First-principles data

Formula & Symmetry & System & Method & Remark & Density of states within about 0.4 eV of the Fermi level [states/eV per atom] \\
\hline
PtRu$_6$Nb$_5$ & C2/m, No. 12 & $\mathrm{Ta_{Nb}}$ defect (site 3 of 3), 1-in-10 replacement & DFT (r2SCAN) & - & 0.663 \\
Ta$_4$CN$_3$ & P-6m2, No. 187 & $\mathrm{As_{N}}$ defect (site 1 of 2), 1-in-12 replacement & HISS & - & 0.273 \\
TiNb$_2$Ba$_3$O$_9$ & P-3m1, No. 164 & - & SG4 & - & 0.230 \\
AuPd$_2$Te$_6$ & P-31m, No. 162 & $\mathrm{H_{i}}^{0}$ defect, 27-atom host supercell & hybrid DFT (HSE06) & doubtful: the cells may differ in a second way, such as a distortion that only some of them made, so their differences needn't come from the stated change & 0.413 \\
Ru$_2$CaSrGe$_2$ & P4mm, No. 99 & $\mathrm{Ru_{i}}^{0}$ defect, 24-atom host supercell & LAK & - & 0.438 \\
AgAuZrMg & F-43m, No. 216 & $\mathrm{Nb_{Zr}}$ defect, 1-in-8 replacement & hybrid DFT (HSE06) & - & 0.361 \\
Pt$_3$ZnMgSi & R3m, No. 160 & - & vdW-DF3-opt2 & - & 0.253 \\
AlTa$_4$C$_3$ MAX phase & - & $\mathrm{F_{C}}$ defect (site 2 of 2), 16.7% F substitution & hybrid DFT (HSE06) & - & 0.348 \\
La2Pt2Au & P4/mbm & neutral La vacancy, 30-atom cell & DFT (r2SCAN) & - & 0.469 \\
CoMnSi$_2$ & P4/mmm, No. 123 & $\mathrm{Co_{Mn}}^{0}$ defect, 32-atom host supercell & DFT (PBEsol) & - & 0.451 \\
AuBa$_2$Si & R3m, No. 160 & $\mathrm{Si_{Au}}^{0}$ defect, 28-atom host supercell & DFT (r2SCAN) & - & 0.596 \\
ScZrSi & P4/nmm & neutral O interstitial, 24-atom cell & HISS & - & 0.406 \\